Compound	Symmetry	Method	Transverse speed of sound in a polycrystal [km/s]	Elastic Debye temperature [K]
ZrSnGe<sub>2</sub>O<sub>8</sub>	C222	rigid-ion Morse (force field)	3.822	557.1
CdCuAl4O8	F-43m	SevenNet-0 (machine-learned potential)	3.361	517.4
LuCuAuIn	F-43m	PET-OMat-S (machine-learned potential)	1.470	184.6
ordered Sc<sub>0.5</sub>Ga<sub>0.25</sub>Al<sub>0.25</sub>N	Cm	SevenNet-l3i5 (machine-learned potential)	4.698	711.7
Al<sub>12</sub>AgAu<sub>3</sub>	Im-3m	EAM (force field)	1.964	257.6
NiPd<sub>3</sub>Pt<sub>2</sub>Si<sub>3</sub>	Amm2	SevenNet-l3i5 (machine-learned potential)	1.833	255.9
ordered AlP<sub>0.5</sub>As<sub>0.25</sub>Sb<sub>0.25</sub>	R3m	PBE	3.486	401.6
Fe<sub>7</sub>WNi<sub>2</sub>	Amm2	PET-OMat-S (machine-learned potential)	2.538	372.2
Rb<sub>2</sub>LiAu<sub>3</sub>	P-3m1	PBE	1.126	115.7
CsKRb2I2Br2	I-4m2	PET-OMat-S+D3(BJ) (machine-learned potential)	1.277	118.1
MnCdV<sub>2</sub>O<sub>7</sub>	C2	MACE-MPA-0 (machine-learned potential)	2.612	361.4
L12 PtAu<sub>3</sub>	-	r2SCAN	1.008	133.1
ordered In<sub>0.2</sub>Ga<sub>0.6</sub>Al<sub>0.2</sub>P<sub>0.8</sub>As<sub>0.2</sub>	Cm	GFN1-xTB (tight binding)	2.970	347.4
Cs<sub>2</sub>AgBiI<sub>4</sub>Br<sub>2</sub>	I4/mmm	PBEsol	1.308	127.8
TiTaNbAl<sub>9</sub>	Cm	PET-OMAD-S (machine-learned potential)	4.167	547.7
Gd2ThFe9	R3m	PET-OMat-S (machine-learned potential)	1.945	260.9
YScAl<sub>4</sub>N<sub>6</sub>	Cm	MACE-MPA-0 (machine-learned potential)	4.862	742.4
SrCaC2H4O6Cl2	Cm	MACE-MPA-0 (machine-learned potential)	2.532	353.7
PdNiGeSi	Pmm2	PBEsol	2.316	327.5
HgZn4Se4Te	Imm2	PBE	1.977	221.8
ordered Mg<sub>0.375</sub>Zn<sub>0.625</sub>Se<sub>0.75</sub>Te<sub>0.25</sub>	P1	PET-OMat-S+D3(BJ) (machine-learned potential)	2.042	232.3
ordered Cd<sub>0.75</sub>Hg<sub>0.25</sub>S<sub>0.25</sub>Te<sub>0.25</sub>Se<sub>0.5</sub>	Cm	Stillinger-Weber (force field)	2.057	223.6
ordered ScTa<sub>0.5</sub>Nb<sub>0.5</sub>N<sub>2</sub>O	Amm2	PBE	2.823	372.7
Mg<sub>4</sub>Zn<sub>2</sub>S<sub>3</sub>Te<sub>3</sub>	Cm	PET-OMAD-S (machine-learned potential)	2.050	231.3
La4SeSO12	C2, no. 5	MACE-MPA-0+D3(BJ) (machine-learned potential)	2.673	370.9
ordered Ca<sub>3</sub>Si<sub>0.5</sub>Ge<sub>0.5</sub>N	Fm-3m	r2SCAN	3.863	454.7
In4SbAs3	P-43m	PET-OMAD-S (machine-learned potential)	2.096	224.7
Hf2SiGe3N8	Cm	SevenNet-l3i5 (machine-learned potential)	3.033	453.7
ordered Al<sub>0.5</sub>Ga<sub>0.5</sub>F<sub>3</sub>	R-3	PBE	3.706	522.1
ordered LaAl<sub>0.75</sub>Ga<sub>0.25</sub>O<sub>3</sub>	R-3	MACE-MPA-0 (machine-learned potential)	3.859	568.4
ScInGeSiO7	P1	SevenNet-0+D3(BJ) (machine-learned potential)	3.385	488.1
Ti2CN	P4/mmm	PBEsol	6.312	977.6